Crystal, Symmetry, Functional, Result
Ir2NiGa, Fm-3m, DFT-r2SCAN, "sizes of spin moments (with spin-orbit coupling, Ir) 0.44 μB; sizes of spin moments (with spin-orbit coupling, Ni) 1.08 μB; net spin moment (with spin-orbit coupling) 1.92 μB per formula unit"
TlAg₂PbF₈, "P2/m, no. 10", DFT-r2SCAN, "sizes of spin moments (with spin-orbit coupling, Ag) 0.31 μB; net spin moment (with spin-orbit coupling) 0.97 μB per formula unit"
NiIn₂SnO₆, "R3, no. 146", r2SCAN+U, "sizes of spin moments (with spin-orbit coupling, Ni) 1.71 μB"
V₂W₂Al, "C2/m, no. 12", DFT-r2SCAN, "sizes of spin moments (with spin-orbit coupling, V) 0.30 μB"